Task: estimate the PET-MAD-S 1.6 (machine-learned potential) result for orthorhombic CsCaAt₃ (Cmcm).
Answer: formation energy -1.68 eV per atom

Q: What does PBEsol give for RhIn4 (P4/mmm)?
A: The formation energy is -0.16 eV per atom.

Task: estimate the WC result for Si5CGe4 (I-4) (remark: doubtful: it includes the strain energy of another functional's geometry).
Answer: formation energy 0.08 eV per atom

Task: estimate the PBEsol result for Rh8Pd (I4/mmm).
Answer: formation energy 0.03 eV per atom

Q: What does BLYP give for monoclinic Co₆NiAgCu₄ (Cm) (remark: doubtful: it includes the strain energy of another functional's geometry)?
A: The formation energy is 0.21 eV per atom.

Q: What does MS-B86bl give for orthorhombic Mg₃IrCu (Cmcm) (remark: doubtful: it includes the strain energy of another functional's geometry)?
A: The formation energy is -0.16 eV per atom.

Q: What does PET-MAD-S 1.6+D3(BJ) (machine-learned potential) give for monoclinic Sc₂SbAsS₆ (Pm)?
A: The formation energy is -1.27 eV per atom.

Q: What does WC give for monoclinic BaHCl₂ (P2/m) (remark: doubtful: it includes the strain energy of another functional's geometry)?
A: The formation energy is -1.96 eV per atom.

Task: estimate the PET-OMat-S (machine-learned potential) result for monoclinic Ga₂Al₂BP₅ (Cm).
Answer: formation energy -0.39 eV per atom

Q: What does r²SCAN give for orthorhombic ordered Zn₀.₂₅Hg₀.₇₅Te (Pmn2₁)?
A: The formation energy is -0.28 eV per atom.

Task: estimate the PBEsol result for monoclinic Sr₂Pd₂In₃ (C2/m).
Answer: formation energy -0.61 eV per atom

Q: What does RPA@r²SCAN give for LaY2B6 (R-3m) (remark: doubtful: it includes the strain energy of another functional's geometry)?
A: The formation energy is -0.47 eV per atom.

Q: What does MS1 give for FrPbBi (Imm2) (remark: doubtful: it includes the strain energy of another functional's geometry)?
A: The formation energy is -0.29 eV per atom.

Task: estimate the PBEsol result for monoclinic Pt₅Sn (C2/m).
Answer: formation energy -0.23 eV per atom

Task: estimate the r²SCAN result for rhombohedral RhCoPt₂ (R3̄m) (remark: doubtful).
Answer: formation energy -0.04 eV per atom

Q: What does r²SCAN give for monoclinic BaCuSbTe₃ (P2₁/m) (remark: doubtful: it includes the strain energy of another functional's geometry)?
A: The formation energy is -0.74 eV per atom.

Task: estimate the HSE06 result for monoclinic Ti₆C₃O₂ (C2/m).
Answer: formation energy -1.65 eV per atom

Q: What does PBEsol give for monoclinic Zr₂TiPt₂Ni (P2₁/m)?
A: The formation energy is -0.82 eV per atom.

Q: What does PBEsol give for orthorhombic Gd₂ZrO₅ (Cmcm)?
A: The formation energy is -3.51 eV per atom.

Q: What does vdW-DF give for CaLaCuTe3 (P21/m) (remark: doubtful: it includes the strain energy of another functional's geometry)?
A: The formation energy is -1.22 eV per atom.

Task: estimate the SOGGA result for ZrSnS2Te2 (Pm) (remark: doubtful: it includes the strain energy of another functional's geometry).
Answer: formation energy -0.69 eV per atom

Q: What does r²SCAN give for tetragonal Ca₃PBr₂Cl (P4/mmm)?
A: The formation energy is -2.17 eV per atom.

Task: estimate the LDA result for rhombohedral ordered CuCNSe₀.₂₅S₀.₇₅ (R3m) (remark: doubtful: it includes the strain energy of another functional's geometry).
Answer: formation energy 0.15 eV per atom

Task: estimate the BLYP result for tetragonal LaYCu₄O₈ (I4̄) (remark: doubtful: it includes the strain energy of another functional's geometry).
Answer: formation energy -1.71 eV per atom